clean TiN(100), surface N atom (bonded to 5 Ti, and to Ni of the adsorbate; 0.1 Å below the adsorbate-free surface's top heavy atom) beside reacted NiCp2 (split into C5H5Ni (on N) and C5H5 (on Ti)), coverage 0.86 per nm²
functional: r2SCAN on r2SCAN+rVV10 geometries
remark: other products may be lower
atoms-in-molecules (AIM) charge on N in the ground state: -1.68 e
final-state Bader charge of N, including the core-hole charge: -1.43 e